First-principles data

Within r2SCAN meta-GGA, orthorhombic Sc3AlSi2 in Immm is found to have a lattice parameter along the a axis of 3.869 angstrom, a cell parameter along the b axis of 4.072 angstrom, a lattice constant c of 14.29 angstrom, a mass density of 3.216 g/cm³, a mean nearest-neighbour distance of 2.737 angstrom and an average bond length from Al to its 8 closest atoms of 2.758 angstrom. Within r2SCAN meta-GGA, ScCdGaAl in Pmmm is found to have a ΔHf of -0.4 eV atom⁻¹.